First-principles data

Q: What does r2SCAN + T-matrix and Boltzmann transport give for a Se dopant on a N site in wurtzite aluminum nitride (+1 charge state, 1 × 10²⁰ defects per cm³, excluding scattering by free carriers, isotropic average) (remark: this method missed its lab check on dopants that give free carriers; the defect's scattering is probably a little low)?
A: The κL at 200 K is 188 W/mK, the κL at 400 K is 105 W/mK and the κL at 600 K is 75.9 W/mK.

Q: What does CCSD(T)//ωB97X-D3(BJ) give for the gas-phase conversion of SiBr₄ to SiH₃SiBr₃ via silylation by SiH₄ with release of HBr (remark: not checked against measurements; its basis overbinds saddles with such heavy atoms, so the barrier is probably too low)?
A: The ΔH‡ (298 K, singlet path, vs. separated reactants) is 255.9 kJ/mol.